Simulation summary

We ran r2SCAN on H_O (one H on an O site) in amorphous In-Ga-Zn oxide with In:Ga:Zn = 1:3:6 (charge -1, with H bonded to Zn at 1.67 Å, Zn at 1.70 Å, and 2.58 Å from the nearest O) (remark: a learned potential made the glass; this method's wavenumbers just missed their lab check) and found that its highest harmonic wavenumber of H is 1550 cm-1 and its H Bader charge is -0.46 e.
When antipolar o-ZrO2 (Pbca) with 6.25% Al cation substitution compensated by 1.56% vacancies on the O sublattice (stress-free, one quasi-random Zr30Al2O63 cell) is calculated with r2SCAN+rVV10 (remark: not checked against measurements), the shortest lattice parameter of the pseudocubic cell is 5.020 Å, the pseudocubic lattice parameter b_pc, with a_pc ≤ b_pc ≤ c_pc is 5.077 Å and the longest pseudocubic axis is 5.228 Å.
When monoclinic Hf0.5Zr0.5O2, space group P21/c, doped with magnesium (6.25% of cation sites) and containing 3.12% compensating oxygen vacancies (clamped to the polar phase's (111) plane at 0% biaxial strain, in its own lowest orientation, one quasi-random Hf15Zr15Mg2O62 cell) is calculated with PBEsol (remark: not checked against measurements; the monoclinic phase is strongly distorted), the ⟨ε^S⟩, static relative permittivity is 26.0, the ε_r,⊥ (static, clamped), long axis ~55° and twofold axis ~55° to the film's normal, normal within its acute angle is 23.7, the mean optical dielectric constant is 4.99, the minimum principal value of the static relative permittivity tensor at fixed strain is 17.9, the intermediate principal static dielectric constant (strain-clamped) is 24.4 and the ε_max^S (static, largest principal value) is 35.6.
When Ca/Ti co-substituted wurtzite AlN with cation-site fractions of 25% Ca and 25% Ti (stress-free, one quasi-random Al24Ca12Ti12N48 cell) is calculated with LDA, the open-circuit LA velocity along c, v_L^D is 7.91 km s⁻¹.